With harmonic transition-state theory on rev-vdW-DF2, we obtain for the surface reaction (CH3)3CNH2_ads → CH3C(CH2)(CH3)NH2_ads + H_ads on Mo(110) with 3.6 × 10¹⁴ cm⁻² of preadsorbed PF3 (A = 1.12 nm²) (remark: this method missed its lab check on clean surfaces' barriers; any barrier to entering the layer is left out; may be too fast, as any rise to the separated fragments isn't counted) a log10 of the reaction probability per collision from the gas (300 °C, if the layer doesn't block it) of 0.0.